compound  symmetry  functional  formation enthalpy [eV/atom]
V6GaAl  Pm-3  DFT (r2SCAN)  -0.22
Nb12SnSb3  Pmmm  DFT (r2SCAN)  -0.33